First-principles data

Crystal	Symmetry	Case	Method	Remark	Result
low-cristobalite SiO$_{2}$(101) (single-silanol coverage: 4.9 nm⁻²)	-	band of the bend of CH bonded to two O (mixed with the O-C stretch of CH bonded to two O; the higher in wavenumber of 2 such; one mode per cell) at the reacting site after the step O-HfCl3* + HCOOH → O-HfCl2(O2CH)* + HCl (earlier: HfCl4 binds at O-H and loses Cl as HCl), 1.6 nm² cell	r2SCAN+rVV10	the product may have lower forms	fraction of the band's vibrational character from the assigned motion 57 %
hydroxyl-covered β-Ga$_{2}$O$_{3}$(010) slab with 5.8 terminal and 5.8 bridging OH per nm² of surface	-	N atom (in C9H17N2Zr; bonded to 2 C and Zr) of the adsorbed product of the step O-H* + ZrCp(NMe2)3 → O-Zr(C5H5)(NMe2)2* + HNMe2, coverage 0.73 per nm²	HSE06 ΔSCF on r2SCAN+rVV10 geometries	its lab check passed, but had no case like this; the product may have lower forms	N 1s binding energy (referenced to the vacuum level of the adsorbate-free surface, calibrated to one measured line) 402.48 eV
zinc-blende GaP	F-43m, No. 216	antisite gallium on the phosphorus sublattice, charge -2, atom: P with 4 Ga at 2.33 to 2.39 Å, 3.9 Å from the defect	PBEsol ΔSCF on r2SCAN geometries	such values missed their lab check, which had only other elements; one k-point can split like atoms by about 0.3 eV	P 2p BE shift vs. pristine crystal -0.63 eV
wurtzite InN	P6$_{3}$mc, No. 186	zirconium-for-indium substitution, charge +1, no free-carrier scattering, 1e20 defects/cm³, averaged over directions	r2SCAN + T-matrix and Boltzmann transport	this method missed its lab check on dopants that give free carriers; the defect's scattering is probably a little low	phononic thermal conductivity k$_{ph}$ at 200 K 130 W m-1 K-1; phononic thermal conductivity k$_{ph}$ at 400 K 61.3 W m-1 K-1; phononic thermal conductivity k$_{ph}$ at 600 K 39.7 W m-1 K-1
Cu	Fm-3m, No. 225	decohesion at a (100) layer of nickel atoms substituting for copper, 3.92 Ni per nm² or 1 per 4 primitive cells of the plane, neutral cell, cut between atomic planes 1.79 Å apart	r²SCAN	-	decohesion stress at 0.25 Å opening without atomic relaxation 19.3 GPa; decohesion stress at 0.45 Å opening without atomic relaxation 24.5 GPa; decohesion stress at 0.57 Å opening without atomic relaxation 25.4 GPa; decohesion stress at 0.65 Å opening without atomic relaxation 24.9 GPa; decohesion stress at 0.9 Å opening without atomic relaxation 22.3 GPa; decohesion stress at 1.4 Å opening without atomic relaxation 13.6 GPa
Mg3 adsorbed on single-layer 1T-PtSe$_{2}$	-	unreacted with the surface	rev-vdW-DF2	the same calculation in r2SCAN+rVV10 missed its lab check; rests on an intact structure that is metastable against reacting with the surface	ΔE(upright or heaped − flat-lying) 0.19 eV
amorphous Ga-Zn oxide (Ga:Zn = 5:1)	-	O atom (bonded to 1 Ga and 2 Zn; 3.35 Å from the defect) at interstitial H (charge +1; as a hydroxyl; nearest metals Ga at 2.3 Å, Ga at 2.5 Å, Zn at 2.6 Å, Ga at 2.6 Å and Zn at 3.1 Å)	HSE06 on r2SCAN geometries	such values missed their lab check; a learned potential made the glass	¹⁷O quadrupolar coupling constant C_Q 3.42 MHz
amorphous indium-zinc oxide (1:3 In:Zn)	-	O atom (bonded to 4 Zn; 3.06 Å from the defect) at an O vacancy holding one H (charge +1; as H on metal; the missing O was bonded to 1 In and 3 Zn; nearest metals In at 1.8 Å, Zn at 2.1 Å, Zn at 2.2 Å, Zn at 2.2 Å and In at 3.3 Å)	LAK on r2SCAN geometries	such values missed their lab check; a learned potential made the glass	¹⁷O quadrupolar coupling constant C_Q -2.05 MHz
BN	F-43m, No. 216	beryllium-sulfur pair ($\mathrm{Be_{B}}$–$\mathrm{S_{N}}$), in its lowest form at each charge	HSE	not checked against measurements	ΔE$_{f}$ (q = 0) at a hydrostatic volume change ΔV/V$_{0}$ = -1.5% 424 meV; ΔE$_{f}$ (q = 0) at a hydrostatic volume change ΔV/V$_{0}$ = +1.5% -416 meV; formation energy shift for q = 0 under -2% in-plane biaxial strain on (001), energetically preferred orientation 883 meV; formation energy shift for q = 0 under +2% in-plane biaxial strain on (001), energetically preferred orientation -864 meV; E$_{form}$(ε = -1%) − E$_{form}$(ε = 0), uniaxial σ ∥ [110], q = 0, lowest-energy orientation 206 meV; E$_{form}$(ε = +1%) − E$_{form}$(ε = 0), uniaxial σ ∥ [110], q = 0, lowest-energy orientation -234 meV
4H-SiC	-	carbon-carbon pair ($\mathrm{C_{Si}}$–$\mathrm{C_{Si}}$), 4H polytype, charge +1, C1 symmetry, local vibrational mode: the 5th highest of 5, in a phonon gap	r²SCAN	-	fraction of the mode's kinetic energy on one C atom 1.68 Å from the defect C atom 0.38; fraction of the mode's kinetic energy on one C atom 1.69 Å from the defect C atom 0.22; mode kinetic-energy fraction on the defect's C with the larger nearest C-C separation 0.14
zirconium silicide ZrSi$_{2}$	Cmcm, No. 63	self-supporting film (orientation (110), thickness 1.91 nm), 32 atomic layers, both faces Si-terminated and cut 0.37 Å above the next Si layer	RPBE on rescaled r2SCAN geometries	this method missed its lab check on elements' work functions	work function Φ 4.82 eV
a shorted capacitor of wurtzite Al0.67Sc0.33N (0001) between Pt(111) electrodes	-	8 cation planes thick, ordered alloy with zigzag chains of the rarer cation, fcc Pt strained to fit the film, abrupt single-domain model, with Al in place of the metal of the electrode's first plane at its top interface, polarized away from the top interface	r2SCAN+rVV10	not checked against measurements; an electrode reconstructed	zero-field OOP polarization of the mid-film geometry (layered-hexagonal ref.) 107.1 μC cm⁻²; electric displacement D at the film center 107.2 μC cm⁻²; out-of-plane strain ε$_{zz}$ in the middle of the film (vs. bulk at the same in-plane lattice constants) 0.1 %
In atom inserted into amorphous Ga$_{2}$O$_{3}$	-	charge +1, Fermi level at mid-gap, mean over cells' lowest sites	PBEsol on r2SCAN geometries	not checked against measurements; a learned potential made the glass; charge or spin leaves the guest in some cells	solution energy referenced to bulk In -1.69 eV; solution energy relative to a free In atom -4.41 eV
Al(C$_{2}$H$_{5}$)I at Al-terminated ZrAl$_{3}$(110) (D0₂₃ phase)	-	-	optB88-vdW//rev-vdW-DF2	the same calculation in rev-vdW-DF2 missed its lab check; some starts fell apart, so it may be short-lived	ΔE$_{form}$ (ref. Al(s), CH$_{4}$(g), HI(g), H$_{2}$(g)) -1.13 eV
reaction Ir(EtCp)(chd)* → Ir(cyclo[C(CHCH3)CHCHCHCH])(chd)* + H* on Ir(111) precovered with 3.7 NH per nm²	-	1.61 nm² cell, chd: 1,3-cyclohexadiene	harmonic transition-state theory on optB88-vdW//rev-vdW-DF2	the same calculation in rev-vdW-DF2 missed its lab check on clean surfaces' barriers; the layer has a lower arrangement that the search missed; the search may have missed a lower arrangement of the layer; any barrier to entering the layer is left out; may be too fast, as any rise to the separated fragments isn't counted	log10 of the reactive sticking coefficient at 300 °C, neglecting site blocking by the layer -5.9
amorphous gallium-zinc oxide (2:1 Ga:Zn)	-	O atom (bonded to 2 Ga and 1 Zn; 3.94 Å from the defect) at an O vacancy with one H 2.6 Å away (charge -1; as H on metal; the missing O was bonded to 3 Ga; the metals nearest to the vacant site are Ga at 1.4 Å, Ga at 1.6 Å, Ga at 2.2 Å, Ga at 3.4 Å and Zn at 3.4 Å)	r²SCAN	such values missed their lab check; a learned potential made the glass; metals trap two of the electrons; the sign means little, as η is near 1	¹⁷O quadrupolar coupling constant C_Q 4.04 MHz; η$_{Q}$ 0.96
N vacancy near the interface of Si$_{3}$N$_{4}$ on the polar faces of Al$_{0.25}$Ga$_{0.75}$N	-	5.3 Å into the amorphous Si3N4 from interface 2, the N face, (000-1), of Al0.25Ga0.75N against Si3N4, total charge +2, reaction: H in the N vacancy → the vacancy + H on a nearby anion	r²SCAN	one path at one site in one model; a route with other bond changes is lower; the products have a lower arrangement; not checked against measurements	reverse barrier 1.28 eV
gallium aluminum arsenide Ga$_{7}$AlAs$_{8}$	F-43m, No. 216	potassium-for-gallium substitution, an ordered alloy, on the 24g site with 4 As neighbours at a mean 2.46 Å	G₀W₀@r2SCAN + r2SCAN relaxation energies	spin-orbit coupling matters here, and is left out; not converged with the cell's size; not checked against measurements	(-1/-2) double acceptor level above the valence band 0.93 eV
GaN(10-10), with one NH2 on each top Ga and one H on each top N	-	etch step *Ga + *NH2 + HF(g) → *Ga-F + NH3(g) (HF turning NH2 into NH3; once the site has reacted with 1 HF), 0.99 nm² cell	RPBE//r2SCAN+rVV10	not checked against measurements	reactant adsorption energy (negative if bound) -0.34 eV; reaction energy from separated reactants to separated products -0.75 eV; ΔE on going from isolated reactants to isolated products at the preferred site among those tested -1.24 eV; E(adsorbed products) − E(separated reactants) -0.04 eV
bare monoclinic HfO2(-111)	-	surface O atom (bonded to 3 Hf, and to Hf of the adsorbate; 0.3 Å below the adsorbate-free surface's top heavy atom) beside intact adsorbed HfI4, coverage 0.76 per nm²	r2SCAN+rVV10	-	shortest O–Hf bond 2.10 Å; largest bonded O–Hf distance 2.75 Å; O(surface)-Hf(adsorbate) bond distance 2.10 Å
SiH$_{3}$Cl on Si-terminated tetragonal WSi$_{2}$(112) with 14.5 preadsorbed Si atoms/nm²	-	1.24 nm² cell	RPBE//rev-vdW-DF2	the same calculation in rev-vdW-DF2 missed its lab check on clean surfaces; the surface itself rearranges; the layer rearranges into a lower form than its reference; an adsorbed state may be short-lived; the search may have missed a lower arrangement of the layer	binding energy to the surface (negative if bound) 0.00 eV; E$_{ads}$ − E$_{ads}$(clean surface), positive if weaker -0.14 eV
hydroxylated α-Al$_{2}$O$_{3}$(0001) slab bearing 15.3 bridging OH per square nanometer of surface	-	band of the O-H stretch of weakly hydrogen-bonded OH bonded to two Al (the higher in wavenumber of 2 such; one mode per cell) at the reacting site after the step O-SiMe3* + Al2Me6 → O-Al2Me5* + SiMe4 (earlier: SiMe3(NMe2) binds at O-H and loses NMe2 as HNMe2), 1.4 nm² cell	rev-vdW-DF2	the product may have lower forms	average length of the stretching bonds 0.968 Å
beryllium oxide BeO	P6$_{3}$mc, No. 186	wurtzite structure, in shear on (0001) along [1-100], other stresses relaxed	r²SCAN	-	lowest phonon frequency on a small supercell's q-grid at shear strain γ = 28% (zone-center acoustic modes omitted, negative for an unstable mode) 2.24 THz
zinc-blende InP	F-43m, No. 216	phosphorus-tin pair ($\mathrm{P_{In}}$–$\mathrm{Sn_{In}}$), in its lowest form at each charge	HSE	the pair may not be bound	defect level E(+3/+2) − E$_{v}$, hydrostatic strain with ΔV/V₀ = -1.5% 0.536 eV; defect level E(+3/+2) − E$_{v}$, hydrostatic strain with ΔV/V₀ = +1.5% 0.523 eV; (+3/+2) transition level above the valence band maximum under -2% biaxial (001) in-plane strain, for the lowest-energy orientation 0.453 eV; (+3/+2) transition level above the valence band maximum under +2% biaxial (001) in-plane strain, for the lowest-energy orientation 0.368 eV; (+3/+2) charge transition level above the VBM at -1% strain under uniaxial stress along [110], most favorable defect orientation 0.454 eV; (+3/+2) charge transition level above the VBM at +1% strain under uniaxial stress along [110], most favorable defect orientation 0.450 eV